As measured, CaSiO3 (P-1) has a density of 2.9 g/cm³ (wollastonite 1A, X-ray density). We ran DFT-r2SCAN on CaSiO3-walstromite and found that its density is 3.08 g/cm³, its energy above competing phases is 14 meV/atom and its cohesive energy is 6.32 eV/atom.

We ran DFT-r2SCAN on hexagonal SrPd2Ag3 (space group P6/mmm, #191) and found that its density is 8.56 g/cm³, its energy above competing phases is 8 meV/atom, its cohesive energy is 3.44 eV/atom and its states at Fermi level is 0.29 per eV per atom.

When tetragonal Sc2CoIn (space group P4/mmm, #123) is calculated with DFT-r2SCAN, the density is 5.73 g/cm³, the energy above competing phases is -9 meV/atom, the cohesive energy is 4.26 eV/atom and the states at Fermi level is 0.44 per eV per atom.

We ran DFT-r2SCAN on rhombohedral ZnAlSbTe (space group R3m, #160) and found that its density is 4.88 g/cm³, its energy above competing phases is 9 meV/atom and its cohesive energy is 2.88 eV/atom.

When Sr6YMn(BO3)6 (space group P-1) is calculated with r2SCAN+U, the density is 4.30 g/cm³ and the energy above competing phases is -8 meV/atom.

We ran r2SCAN+rVV10 on orthorhombic ZrSnTe4 (space group Cmc2_1, #36) and found that its density is 6.20 g/cm³, its energy above competing phases is 7 meV/atom and its cohesive energy is 3.85 eV/atom.

In experiments on CsN3 (I4/mcm), the density is 3.5 g/cm³ (approximate). We ran DFT-r2SCAN on tetragonal CsN3 and found that its density is 3.32 g/cm³, its energy above competing phases is -20 meV/atom and its cohesive energy is 3.95 eV/atom.

We ran DFT-r2SCAN on orthorhombic Ba2YCu2CoO7 (space group Pmmm, #47) and found that its density is 6.33 g/cm³, its energy above competing phases is 32 meV/atom, its cohesive energy is 5.27 eV/atom and its states at Fermi level is 0.17 per eV per atom.

When Sr2Ti3O8 (space group Cmmm) is calculated with DFT-r2SCAN, the density is 4.89 g/cm³ and the cohesive energy is 6.49 eV/atom.

We ran r2SCAN+rVV10 on cubic Al3Se4 (space group P-43m, #215) and found that its density is 3.92 g/cm³, its energy above competing phases is 177 meV/atom, its cohesive energy is 3.92 eV/atom and its states at Fermi level is 0.45 per eV per atom.

When Sr3Bi2O (space group Cmcm) is calculated with r2SCAN+rVV10, the density is 6.32 g/cm³, the energy above competing phases is 42 meV/atom, the cohesive energy is 3.96 eV/atom and the states at Fermi level is 0.15 per eV per atom.

When Al2GeTe (space group I-42d) is calculated with DFT-r2SCAN, the density is 3.95 g/cm³, the energy above competing phases is -5 meV/atom and the cohesive energy is 3.60 eV/atom.